Simulation summary

A (001) slab of orthorhombic Mn3Sr4O10 [#64] (half a layer of O termination above SrMnO2) was studied in r²SCAN+U, where its Mn magnetic moment (topmost sites, within atomic spheres) equals 2.35 Bohr magnetons.
A (111) slab of triclinic CuBa2TeO6 [#2] (Ba termination above O) was studied in r²SCAN, where its vertical relaxation of surface barium (negative towards the centre of the slab) equals -0.30 Å.
Within r²SCAN, a random solid solution of Y5Ge2Sn2 [#64] (remark: The cell didn't keep the structure that is given, since it was strained by 5%, so its values are those of a distorted form) is found to have a mixing energy per atom (ΔE_mix) of 15.9 meV per atom, a symmetric Margules parameter W of 0.143 eV per shared site, a crystallographic density D_x of 5.78 g/cc and a unit-cell volume increase over the Vegard value of 0.2 %.
Within r²SCAN with HSE06 band edges, a N substitutional on O (N_O) in monoclinic CaTe2O5 [#14] (4e Wyckoff site, (x, y, z) = (0.2, 0.52, 0.85)) is found to have a zero-phonon line for electron capture in charge state 0 of 3.19 eV, a relaxation energy E_rel (electron capture, initial charge 0) of 1.32 eV, an average phonon energy ⟨ħω⟩ for electron trapping at a defect of charge 0 of 45 meV, a Huang–Rhys factor S (lower bound, electron capture, q = 0) of 29.5, a classical ΔE_b for nonradiative electron capture at charge 0 of 0.66 eV and a peak photon energy emitted if electron capture by the 0 charge state is radiative of 1.87 eV.